{"compound": "ThTeF2", "space_group": "Pmmn", "method": "DD-r²SCANH", "computed electronic band gap [eV]": 2.44}
{"compound": "CsNa2P", "space_group": "R-3m", "system": "on the lattice of CsNa2As", "method": "LDA", "computed electronic band gap [eV]": 0.16}
{"compound": "Ti-Zn-Sn compound Ti₆ZnSn", "space_group": "P4/mmm", "system": "uniaxial strain ε = -2% along [001]", "method": "r²SCAN", "computed electronic band gap [eV]": 0.00}
{"compound": "MgB₂GeO₆", "space_group": "R3̄", "system": "under +3% shear between [11̄00] and [0001]", "method": "DD-r²SCANH", "computed electronic band gap [eV]": 8.41}
{"compound": "ZnAl2B6", "space_group": "P6/mmm", "system": "P6/mmm order with 42% unlike pairs", "method": "HSE", "computed electronic band gap [eV]": 0.00}
{"compound": "mercury magnesium telluride (HgMg₂Te₃)", "space_group": "Imm2", "method": "GGA-PBEsol", "computed electronic band gap [eV]": 1.18}
{"compound": "Np-Rh-Sn compound Np₂Rh₂Sn", "space_group": "P4/mbm", "system": "uniaxial strain ∥ [001]: +3%, transverse dimensions constant", "method": "r²SCAN", "computed electronic band gap [eV]": 0.00}
{"compound": "W2NbS6", "space_group": "P-6m2", "method": "MGGAC", "computed electronic band gap [eV]": 0.00}
{"compound": "Cd₄Sb₂S", "space_group": "I4/mmm", "method": "HSE", "computed electronic band gap [eV]": 0.00}
{"compound": "Ta-Nb-Ir compound Ta₂Nb₂Ir₅", "space_group": "Immm", "method": "HSE12", "computed electronic band gap [eV]": 0.00}
{"compound": "MnGe₂O₅", "space_group": "P1̄", "system": "at the lattice parameters of HgGe₂O₅", "method": "GW (G₀W₀@HSE06)", "computed electronic band gap [eV]": 4.04}
{"compound": "calcium indium antimonide (CaInSb)", "space_group": "P6₃/mmc", "system": "pressurized to 2 GPa", "method": "HSE", "computed electronic band gap [eV]": 0.00}
{"compound": "Ge2Sb4SeTe7", "space_group": "Pm", "system": "+3.38% shear strain between [010] and [001]", "method": "GW (G₀W₀@HSE06)", "remark": "doubtful", "computed electronic band gap [eV]": 0.46}
{"compound": "Si₄H₈N₂S₂", "space_group": "C2/c", "method": "M06-SX", "computed electronic band gap [eV]": 4.65}
{"compound": "Ag₂GeS₂Te", "space_group": "Cmc2₁", "system": "at the lattice parameters of Ag₂SnS₂Te", "method": "TPSSh", "computed electronic band gap [eV]": 1.16}
{"compound": "tin bismuth selenide (Sn₃Bi₂Se₆)", "space_group": "P3̄1m", "method": "r²SCAN-L", "remark": "doubtful: the cell's symmetry or starting geometry may have kept it from a lower structure", "computed electronic band gap [eV]": 0.00}